Computed values

| compound | system | theory | remark | result |
|---|---|---|---|---|
| adsorbate-free β-Si₃N₄(101̄0) | surface Si atom (bonded to 3 N, and to Cl of the adsorbate; 0.3 Å above the adsorbate-free surface's top heavy atom) beside intact adsorbed SiH2Cl2, coverage = 0.76/nm2 | HSE06 ΔSCF on r2SCAN+rVV10 geometries | its lab check passed, but had no case like this; at best metastable, as a reacted form is lower | EB(Si 2p3/2) (adsorbate-free surface E_vac = 0, calibrated to one experimental line) 108.39 eV; Si 2p3/2 core-level shift with respect to the substrate line 0.95 eV |
| clean Si(111)-(2×2) adatom–rest-atom surface | surface Si atom (bonded to 4 Si; 2.0 Å below the adsorbate-free surface's top heavy atom; one of 2 alike) beside reacted BCl3 (split into BCl2 (on Si) and Cl (on Si)), coverage = 0.65/nm2 | HSE06 ΔSCF on r2SCAN+rVV10 geometries | its lab check passed, but had no case like this; the real surface's full reconstruction is left out; other products may be lower | EB(Si 2p3/2) (adsorbate-free surface E_vac = 0, calibrated to one experimental line) 103.95 eV; Si 2p3/2 core-level shift with respect to the substrate line -0.16 eV |
| chlorine-passivated Si₀.₅Ge₀.₅(100)-2×1 surface (one Cl on each dimer atom) | Si atom (in SiH3; bonded to 3 H, and to Ge of the surface) of reacted Si2H6 (split into ClH3Si (with Cl from the slab, with no bond to the surface) and SiH3 (on Ge)), coverage = 0.82/nm2 | r2SCAN ΔSCF on r2SCAN+rVV10 geometries | its lab check passed, but had no case like this; one random arrangement of the alloy; other products may be lower | EB(Si 2p3/2) (adsorbate-free surface E_vac = 0, calibrated to one experimental line) 105.53 eV; Si 2p3/2 core-level shift with respect to the substrate line 0.22 eV; Si 2p3/2 core-level shift excluding final-state screening, relative to the same line of the substrate -0.86 eV; final-state component of the Si 2p3/2 CLS (referenced to the substrate line) 1.08 eV |